DFT results

rhombohedral Zr₂VW (R3̄m, rhombohedral) / PBEsol+DMFT / maximum dynamically screened moment of a d shell in the paramagnetic state: 2.370 μ_B / largest instantaneous d-shell magnetic moment: 2.807 μ_B